r²SCAN+rVV10 run on clean (0001) surface of ruthenium, inhibitor layer of thiophene (bound by thiophene → C4H4S*), 1.57 nm² cell, 0.6 molecules per nm² finished: mean carbon-ruthenium bond length to the surface = 2.17 Å, mean sulfur-ruthenium bond length to the surface = 2.33 Å, mean Q_Bader of a molecule's largest adsorbed fragment = -0.81 e, difference in cell dipole moment, inhibited minus uninhibited surface (positive if its positive end points outward) = 0.40 e Å